diamond cubic Si (No. 227), substitutional Tc (TcSi), charge 0, spin 1/2, about D2d symmetry, nucleus: Si with 4 Si at 2.35 to 2.36 Å, 3.86 Å from the atom with the most spin, mean of 4 alike by HSE06 (remark: the isotropic part lacks core polarization) => Si-29 contact hyperfine constant -24.9 MHz, ²⁹Si anisotropic hyperfine parameter b (with A∥ = a + 2b) -2.69 MHz